DFT results

When the reaction MoO2Cl2 → MoO2Cl* + Cl* at a full inhibitor layer of butanethiol (bound by BuSH → C4H9* + S* + ½ H2; 2.7 per nm²) on bare tungsten(110) (1.48 nm² supercell, gas pressure 10 Pa) is calculated with transition-state theory on rev-vdW-DF2//r2SCAN+rVV10 (remark: not checked against measurements; from a constrained structure, not a true saddle; the adsorbed precursor is ionized, so this holds only at about one per cell; the inhibitors move aside, over an unknown barrier; the top may be a constrained point on the way into the layer; with estimated vibrations), the log10 of the rate constant of the reaction from the adsorbed state in s⁻¹ (400 °C) is 5.6.

When the reaction O-H* + MoO2Cl2 → O-MoO2Cl* + HCl at a full inhibitor layer of butylphosphonic acid (bound by BuPO3H2 + OH* → PC4H10O3* + H2O; 4.5 per nm²) on hydroxylated monoclinic ZrO₂(-111) facet bearing 4.5 bridging OH groups per square nanometer (1.33 nm² supercell, gas pressure 10 Pa) is calculated with transition-state theory on optB88-vdW//r2SCAN+rVV10 (remark: not checked against measurements; from a constrained structure, not a true saddle; the reference layer relaxed to a lower form; with estimated vibrations), the log10 of the rate constant of the reaction from the adsorbed state in s⁻¹ (400 °C) is -15.8.

We ran transition-state theory on rev-vdW-DF2//r2SCAN+rVV10 on the reaction O-H* + HfCp(NMe2)3 → O-Hf(C5H5)(NMe2)2* + HNMe2 (HfCp(NMe2)3 = (cyclopentadienyl)tris(dimethylamido)hafnium) at a full inhibitor layer of butylamine (bound by BuNH2 + OH* → C4H10N* + H2O; 4.2 per nm²) on amorphous HfO2 with 6.7 OH per nm² (1.19 nm² cell, gas at 10 Pa) (remark: not checked against measurements; a higher saddle may lie on the way; from a constrained structure, not a true saddle; one patch of a glass that a learned potential made; the true top may be higher; with estimated vibrations) and found that its log10 of the rate constant of the reaction from the adsorbed state in s⁻¹ (250 °C) is -22.5.

When the reaction Ru(dmbd)(CO)3 → C9H9O3Ru* + H* (by C-H scission; Ru(dmbd)(CO)3 = tricarbonyl(2,3-dimethylbutadiene)ruthenium) at a full inhibitor layer of butylphosphonic acid (bound by BuPO3H2 → PC4H10O3* + ½ H2; 5.7 per nm²) on bare ruthenium(0001) (1.57 nm² supercell, gas pressure 10 Pa) is calculated with transition-state theory on optB88-vdW//r2SCAN+rVV10 (remark: not checked against measurements; a structure isn't fully relaxed; a surface atom is drawn up, over an unknown barrier; from a constrained structure, not a true saddle; the reference layer relaxed to a lower form; with estimated vibrations), the log10 of the rate constant of the reaction from the adsorbed state in s⁻¹ (250 °C) is -63.5.

We ran transition-state theory on HSE06-D3(BJ)//r2SCAN+rVV10 on the reaction O-H* + Ru(tmm)(CO)3 → O-Ru(CO)3(tmm·H)* (Ru(tmm)(CO)3 = tricarbonyl(trimethylenemethane)ruthenium) at a full inhibitor layer of butanethiol (bound by BuSH + OH* → C4H9S* + H2O; 5.2 per nm²) on a-InGaZnO₄ (6.9 OH/nm²) (1.16 nm² supercell, gas pressure 10 Pa) (remark: not checked against measurements; from a constrained structure, not a true saddle; one patch of a glass that a learned potential made; the slab has a lower form; with estimated vibrations) and found that its log10 of the rate constant of the reaction from the adsorbed state in s⁻¹ (250 °C) is -37.4.

When the reaction Mo(PhEt)2 → Mo(PhEt)* + PhEt* (Mo(PhEt)2 = bis(ethylbenzene)molybdenum) at a full inhibitor layer of pyridine (bound by pyridine → C5H4N* + ½ H2; 4.6 per nm²) on bare molybdenum(110) (1.54 nm² supercell, gas pressure 10 Pa) is calculated with transition-state theory on rev-vdW-DF2//r2SCAN+rVV10 (remark: not checked against measurements; a structure isn't fully relaxed; a surface atom is drawn up, over an unknown barrier; from a constrained structure, not a true saddle; with estimated vibrations), the log10 of the rate constant of the reaction from the adsorbed state in s⁻¹ (250 °C) is -52.4.

When the reaction [C2H3O2]* + Hf(NO3)4 → NO3* + [C2H3O2]Hf(NO3)3* at a full inhibitor layer of acetic acid (bound by AcOH → C2H3O2* + ½ H2; 6.7 per nm²), less one molecule per cell, on bare copper(111) (1.48 nm² supercell, gas pressure 10 Pa) is calculated with transition-state theory on rev-vdW-DF2//r2SCAN+rVV10 (remark: not checked against measurements; from a constrained structure, not a true saddle; the top may be a constrained point on the way into the layer; with estimated vibrations), the log10 of the rate constant of the reaction from the adsorbed state in s⁻¹ (250 °C) is 10.5.

We ran transition-state theory on ωB97M-V//r2SCAN+rVV10 on the reaction Ru(chd)(CO)3 → Ru(chd)(CO)2* + CO (Ru(chd)(CO)3 = tricarbonyl(1,3-cyclohexadiene)ruthenium) at a full inhibitor layer of bis(dimethylamino)dimethylsilane (bound by SiMe2(NMe2)2 + H* → SiC4H12N* + C2H7N; 2.1 per nm²) on a-SiO₂ (4.1 OH/nm²) (1.45 nm² supercell, gas pressure 10 Pa) (remark: not checked against measurements; one patch of a glass that a learned potential made; the slab has a lower form; with estimated vibrations) and found that its log10 of the rate constant of the reaction from the adsorbed state in s⁻¹ (250 °C) is -4.6.

We ran transition-state theory on HSE06-D3(BJ)//r2SCAN+rVV10 on the reaction SiMe2(NMe2)2 → SiMe2(NMe2)* + NMe2* (with further changes of bonds; SiMe2(NMe2)2 = bis(dimethylamino)dimethylsilane) on model native oxide of Cu: Cu₂O(100), bridging OH coverage 5.6 per nm² (1.43 nm² supercell, gas pressure 10 Pa) (remark: r2SCAN+rVV10 missed its lab check on sticking probabilities; the saddle covers only part of the step; with estimated vibrations) and found that its log10 of the rate constant of the reaction from the adsorbed state in s⁻¹ (250 °C) is -4.0.

We ran transition-state theory on rev-vdW-DF2//r2SCAN+rVV10 on the reaction Mo(cht)(CO)3 → Mo(cht)(CO)2* + CO (Mo(cht)(CO)3 = tricarbonyl(cycloheptatriene)molybdenum) at a full inhibitor layer of ethanol (bound by EtOH + OH* → C2H5O* + H2O; 5.4 per nm²), less one molecule per cell, on a-Al₂O₃ (7.2 OH/nm²) (1.11 nm² supercell, gas pressure 10 Pa) (remark: not checked against measurements; from a constrained structure, not a true saddle; one patch of a glass that a learned potential made; the slab has a lower form; with estimated vibrations) and found that its log10 of the rate constant of the reaction from the adsorbed state in s⁻¹ (250 °C) is -20.8.

When the reaction Ru(EtCp)2 → Ru(EtCp)* + EtCp* (Ru(EtCp)2 = bis(ethylcyclopentadienyl)ruthenium) at a full inhibitor layer of 3-hexyne (bound by hexyne → C6H9* + ½ H2; 3.4 per nm²) on bare Co(0001) (1.47 nm² cell, gas at 10 Pa) is calculated with transition-state theory on optB88-vdW//r2SCAN+rVV10 (remark: not checked against measurements; a surface atom is drawn up, over an unknown barrier; from a constrained structure, not a true saddle; with estimated vibrations), the log10 of the rate constant of the reaction from the adsorbed state in s⁻¹ (250 °C) is -41.1.

When the reaction O-H* + MoO2(acac)2 → O-MoO(OH)(acac)2* (MoO2(acac)2 = bis(acetylacetonato)dioxomolybdenum) on a-MoO₃ with 4.1 OH/nm² (Mo native oxide model) (1.46 nm² supercell, gas pressure 10 Pa) is calculated with transition-state theory on HSE06-D3(BJ)//r2SCAN+rVV10 (remark: r2SCAN+rVV10 missed its lab check on sticking probabilities; an upper limit; from a constrained structure, not a true saddle; one patch of a glass that a learned potential made; with estimated vibrations), the log10 of the rate constant of the reaction from the adsorbed state in s⁻¹ (250 °C) is 2.3.

When the reaction [C2H6N]* + Ru(chd)(CO)3 → [C2H6N]Ru(chd)(CO)2* + CO (Ru(chd)(CO)3 = tricarbonyl(1,3-cyclohexadiene)ruthenium) at a full inhibitor layer of bis(dimethylamino)dimethylsilane (bound by SiMe2(NMe2)2 → SiC4H12N* + C2H6N*; 1.1 per nm²), less one molecule per cell, on TiN (100), bare (1.78 nm² supercell, gas pressure 10 Pa) is calculated with transition-state theory on optB88-vdW//r2SCAN+rVV10 (remark: not checked against measurements; from a constrained structure, not a true saddle; with estimated vibrations), the log10 of the rate constant of the reaction from the adsorbed state in s⁻¹ (250 °C) is -7.9.

When the reaction O-H* + PCl3 → O-PCl2* + HCl on amorphous Si2N2O with 1.7 NH2, 3.4 OH and 3.4 NH per nm² (1.18 nm² cell, gas at 10 Pa) is calculated with transition-state theory on rev-vdW-DF2//r2SCAN+rVV10 (remark: this method missed its lab check on sticking probabilities; its edge-sharing tetrahedra may be unusually reactive; one patch of a glass that a learned potential made; the slab has a lower form; with estimated vibrations), the log10 of the rate constant of the reaction from the adsorbed state in s⁻¹ (250 °C) is 2.0.

We ran transition-state theory on HSE06-D3(BJ)//r2SCAN+rVV10 on the reaction N-H* + HfCl4 → N-HfCl3* + HCl on Si-H/NH-terminated β-Si₃N₄(0001) (6.0 and 6.0 nm⁻², respectively) (1.50 nm² supercell, gas pressure 10 Pa) (remark: r2SCAN+rVV10 missed its lab check on sticking probabilities; a lower path may exist; with estimated vibrations) and found that its log10 of the rate constant of the reaction from the adsorbed state in s⁻¹ (250 °C) is -9.2.

When the reaction Hf(NMe2)4 → HfC8H24N4(H2)* (in which the surface's O-H bond parts, with what it took from the surface in brackets; Hf(NMe2)4 = tetrakis(dimethylamido)hafnium) at a full inhibitor layer of trimethoxy(propyl)silane (bound by Si(nPr)(OMe)3 + H* → SiC5H13O2* + CH4O; 1.6 per nm²) on a-Ta₂O₅ (4.7 OH/nm²) (1.27 nm² supercell, gas pressure 10 Pa) is calculated with transition-state theory on HSE06-D3(BJ)//r2SCAN+rVV10 (remark: not checked against measurements; from a constrained structure, not a true saddle; one patch of a glass that a learned potential made; the slab has a lower form; the top may be a constrained point on the way into the layer; with estimated vibrations), the log10 of the rate constant of the reaction from the adsorbed state in s⁻¹ (250 °C) is -3.0.